| crystal | system | theory | remark | result |
|---|---|---|---|---|
| one N atom replacing one O atom in amorphous In-Ga-Zn oxide (In:Ga:Zn atomic ratio 3:2:1) | relative to half a molecule each of N₂ and O₂, electron chemical potential at the CBM, O site with original nearest neighbours Ga at 1.86, 1.95 Å and In at 2.15 Å | hybrid DFT (HSE06) | a learned potential made the glass; not checked against measurements, and a related check on crystals missed; a single hole may be bound too weakly; one site in one model | ΔE_f (charge 0) 4.36 eV |
| Nb(CO)₃/NbSi₂(101̄2) (Si-terminated) | - | RPBE//rev-vdW-DF2 | the same calculation in rev-vdW-DF2 missed its lab check | E_f (vs. Nb(s), CH₄(g), H₂O(g), H₂(g)) 4.75 eV |
| CHCN on the (110) surface of molybdenum | - | RPBE//rev-vdW-DF2 | the same calculation in rev-vdW-DF2 missed its lab check | formation energy w.r.t. CH₄(g) + NH₃(g) + H₂(g) 2.64 eV |
| CH₂OH* on NiSi(010) (Ni/Si termination, cell with b < a < c) | - | optB88-vdW//rev-vdW-DF2 | the same calculation in rev-vdW-DF2 missed its lab check | formation energy w.r.t. CH₄(g) + H₂O(g) + H₂(g) 0.32 eV |
| Ta(N(CH3)2)3(NH2) adsorbed on N-terminated ε-TaN(10-11) | - | rev-vdW-DF2 | this method missed its lab check | E_f (vs. Ta(s), CH₄(g), NH₃(g), H₂(g)) 0.28 eV |
| one Cl atom replacing one O atom in amorphous In-Ga-Zn oxide (In:Ga:Zn atomic ratio 1:1:2) | on the oxygen site formerly bound to gallium at 1.90 Å, zinc at 2.08 and 2.25 Å and indium at 2.09 Å, Fermi energy at the conduction band edge, with respect to ½Cl₂ and ½O₂ | DD-PBE0 | a learned potential made the glass; not checked against measurements; one site in one model; includes a lasting rearrangement of the glass | ΔE_f (charge -1) 2.31 eV |
| Ti(NH)F adsorbed on the N/Ti-terminated TiN(100) surface | - | RPBE//rev-vdW-DF2 | the same calculation in rev-vdW-DF2 missed its lab check | E_f (vs. Ti(s), HF(g), NH₃(g), H₂(g)) -1.54 eV |
| Co(tmeda)(C2H4)Cl adsorbed on Al/Co-terminated CoAl(110) | tmeda: tetramethylethylenediamine | RPBE//rev-vdW-DF2 | the same calculation in rev-vdW-DF2 missed its lab check; a pose with a barely broken bond is lower; some starts fell apart, so it may be short-lived | formation energy (reference states: Co(s), CH₄(g), NH₃(g), HCl(g), H₂(g)) 9.33 eV |
| substitutional H on an O site in amorphous indium zinc oxide (In/Zn = 1/1) | mean over sites, E_F = E_CBM, vs. ½O₂ and ½H₂ | DD-PBE0 | a learned potential made the glass; not checked against measurements; some of its traps are shallow in r2SCAN, and may ionise in a larger cell | ΔE_f (charge -1) 4.38 eV |
| substitutional C at the Si site near the interface between SiO₂ and the polar faces of 4H-SiC | 3.2 Å into the 4H-SiC from interface 1, the Si face, (0001), of 4H-SiC against SiO2, at a site bonded to 4 C, Fermi level at the VBM of 4H-SiC, against graphite and Si | HISS | one site in one model; not checked against measurements | ΔE_f, charge state +1 4.54 eV; ΔE_f, charge state 0 4.51 eV; ΔE_f, charge state -1 8.27 eV |
| SiH3 adsorbed on Si-terminated IrSi(011) (axes b < a < c) | - | rev-vdW-DF2 | this method missed its lab check; some starts fell apart, so it may be short-lived | E_f (vs. SiH₄(g), H₂(g)) -1.43 eV |
| SiHCl adsorbed on the Si-terminated (101̄1) surface of hexagonal MoSi₂ | - | optB88-vdW//rev-vdW-DF2 | the same calculation in rev-vdW-DF2 missed its lab check | formation energy w.r.t. SiH₄(g) + HCl(g) + H₂(g) -1.68 eV |